crystal & space group & system & theory & remark & result \\
\hline
K2CaMgAs2 & P-4m2 & - & vdW-DF3-opt1 & - & minimum optical phonon frequency ω$_{min}$ at the Γ point (imaginary modes negative) 79.84 cm-1 \\
lanthanum copper oxide (LaCuO) & #129 & constrained to the LaAuO lattice & r2SCAN & doubtful & minimum optical phonon frequency ω$_{min}$ at the Γ point (imaginary modes negative) -70.38 cm-1 \\
Li-Tl compound Li$_3$Tl & #225 & at a pressure of 1.5 GPa & SOGGA & - & minimum optical phonon frequency ω$_{min}$ at the Γ point (imaginary modes negative) 209.2 cm-1 \\
calcium lanthanum tantalum oxide (Ca$_2$LaTaO$_6$) & #148 & - & PBEsol & - & minimum optical phonon frequency ω$_{min}$ at the Γ point (imaginary modes negative) 117.1 cm-1; one-third of the trace of the high-frequency dielectric tensor 4.435; directionally averaged long-wavelength refractive index 2.106; optical anisotropy Δn (n$_e$ − n$_o$) -0.004 \\
PdIn2 & I4/mcm & - & HSE06 & - & minimum optical phonon frequency ω$_{min}$ at the Γ point (imaginary modes negative) 77.63 cm-1 \\
BaPdLiIn & R3m & - & r2SCAN & - & minimum optical phonon frequency ω$_{min}$ at the Γ point (imaginary modes negative) 54.10 cm-1 \\
Al2BiSbTe4 & P2/m & at 3 GPa & HSEsol & - & minimum optical phonon frequency ω$_{min}$ at the Γ point (imaginary modes negative) -40.17 cm-1 \\
Sm-Zn-Al compound Sm$_2$ZnAl & #123 & - & PET-OMat-S (machine-learned potential) & - & minimum optical phonon frequency ω$_{min}$ at the Γ point (imaginary modes negative) 80.12 cm-1 \\